Simulation summary

HfO2 [Pca21], Sc on Hf's site next to interstitial H, charge -1, spin 1/2, about C1 symmetry, nucleus: Hf with 7 O at 2.05 to 2.30 Å and 1 H at 2.32 Å, 2.32 Å from the atom with the most spin; r2SCAN on HSE06 geometries (remark: this charge is never the stable one; the electron may be partly the host's own); net spin on the atom (in its Voronoi cell): 0.093 electrons
zinc-blende GaP, Te_P–Si_Ga pair, charge +1, spin 1/2, about C3v symmetry, nucleus: Ga with 4 P at 2.36 to 2.37 Å, 7.74 Å from the atom with the most spin, mean of 6 alike; DD-PBE0 on HSE06 geometries (remark: this charge is never the stable one); net spin on the atom (in its Voronoi cell): 0.003 electrons
cubic Y2O3 [Ia-3], F on O's site next to F on O's site, charge +1, spin 1/2, about C1 symmetry, nucleus: Y with 5 O at 2.21 to 2.35 Å and 1 F at 2.49 Å, 4.07 Å from the atom with the most spin, mean of 2 alike; DD-PBE0 on HSE06 geometries (remark: this charge is never the stable one); net spin on the atom (in its Voronoi cell): 0.131 electrons
diamond (C), N_C–Mg_C pair, charge 0, spin 1/2, about Cs symmetry, nucleus: C with 4 C at 1.52 to 1.55 Å, 2.29 Å from the atom with the most spin; r2SCAN on HSE06 geometries; net spin on the atom (in its Voronoi cell): 0.039 electrons
4H-SiC, N_C–Be_Si pair, 4H polytype, charge 0, spin 1/2, on the hexagonal site of C and the hexagonal site of Si, about Cs symmetry, nucleus: Si with 4 C at 1.86 to 1.89 Å, 1.86 Å from the atom with the most spin; PBEsol on HSE06 geometries; net spin on the atom (in its Voronoi cell): 0.005 electrons
hexagonal La₂O₃ [#164], N_O–N_O pair, charge -1, spin 1/2, on the O site with 6 La at a mean 2.73 Å and the O site with 4 La at a mean 2.39 Å, about Cs symmetry, nucleus: La with 6 O at 2.37 to 2.76 Å and 1 N at 2.75 Å, 2.75 Å from the atom with the most spin; DD-PBE0 on HSE06 geometries (remark: this charge is never the stable one); net spin on the atom (in its Voronoi cell): -0.002 electrons
wurtzite GaN, Mn_Ga–Cd_Ga pair, charge -1, spin 2, about Cs symmetry, nucleus: Cd with 4 N at 2.17 to 2.22 Å, part of the defect, 3.1 Å from the atom with the most spin; hybrid DFT (HSE06); net spin on the atom (in its Voronoi cell): 0.001 electrons; net s spin on the atom (in its PAW sphere): 0.002 electrons; net d spin on the atom (in its PAW sphere): -0.002 electrons
diamond cubic Si [#227], Coᵢ–Zn_Si pair, charge 0, spin 1/2, about Cs symmetry, nucleus: Co with 1 Zn at 2.40 Å and 9 Si at 2.46 to 2.84 Å, part of the defect and with the most spin; DD-PBE0 on HSE06 geometries (remark: the ground state is unsure; may be spin-contaminated); net spin on the atom (in its Voronoi cell): 1.388 electrons
α-quartz SiO₂ [#154], S_O–C_Si pair, charge -1, spin 1/2, about C1 symmetry, nucleus: Si with 4 O at 1.60 to 1.62 Å, 2.92 Å from the atom with the most spin; r2SCAN on HSE06 geometries (remark: a lower, rearranged state exists); net spin on the atom (in its Voronoi cell): 0.018 electrons
Ge-I, N_Ge–C_Ge pair, at the measured lattice, charge 0, spin 1/2, about C3v symmetry, nucleus: Ge with 4 Ge at 2.44 to 2.47 Å, 3.54 Å from the atom with the most spin, mean of 3 alike; hybrid DFT (HSE06); net spin on the atom (in its Voronoi cell): 0.042 electrons; net s spin on the atom (in its PAW sphere): 0.005 electrons; net p spin on the atom (in its PAW sphere): 0.024 electrons; net d spin on the atom (in its PAW sphere): 0.001 electrons
monoclinic ZrO₂, Ru_Zr, charge -3, spin 1/2, about C1 symmetry, nucleus: Zr with 7 O at 2.12 to 2.30 Å and 1 Ru at 2.68 Å, 2.68 Å from the atom with the most spin; r2SCAN on HSE06 geometries (remark: this charge is never the stable one); net spin on the atom (in its Voronoi cell): -0.026 electrons
argutite (GeO₂), N_O–N_O pair, charge +1, spin 1/2, about C1 symmetry, nucleus: Ge with 5 O at 1.84 to 1.93 Å and 1 N at 1.93 Å, 1.93 Å from the atom with the most spin; PBEsol on HSE06 geometries (remark: this charge is never the stable one); net spin on the atom (in its Voronoi cell): -0.004 electrons
cubic GaAs, Ir_Ga, charge 0, spin 1, about Cs symmetry, nucleus: Ga with 4 As at 2.45 to 2.46 Å, 4.01 Å from the atom with the most spin, mean of 2 alike; hybrid DFT (HSE06) (remark: the ground state is unsure); net spin on the atom (in its Voronoi cell): 0.028 electrons; net s spin on the atom (in its PAW sphere): 0.006 electrons; net p spin on the atom (in its PAW sphere): 0.011 electrons; net d spin on the atom (in its PAW sphere): 0.005 electrons
anatase (TiO₂), Ni_Ti, charge +1, spin 1/2, about Cs symmetry, nucleus: Ti with 6 O at 1.87 to 2.39 Å, 2.39 Å from the atom with the most spin; DD-PBE0 on HSE06 geometries (remark: a lower, rearranged state exists); net spin on the atom (in its Voronoi cell): -0.007 electrons
beta-Si₃N₄, Ir_Si, charge -2, spin 1/2, about C1 symmetry, nucleus: Si with 4 N at 1.64 to 1.76 Å, 3.12 Å from the atom with the most spin; PBEsol on HSE06 geometries (remark: the ground state is unsure); net spin on the atom (in its Voronoi cell): 0.013 electrons
wurtzite AlN [P63mc], Ti on Al's site next to Zr on Al's site, charge -1, spin 1/2, about Cs symmetry, nucleus: Zr with 5 N at 2.09 to 2.59 Å, part of the defect and with the most spin; hybrid DFT (HSE06) (remark: the ground state is unsure); net spin on the atom (in its Voronoi cell): 0.433 electrons; net s spin on the atom (in its PAW sphere): 0.027 electrons; net d spin on the atom (in its PAW sphere): 0.268 electrons; net f spin on the atom (in its PAW sphere): 0.001 electrons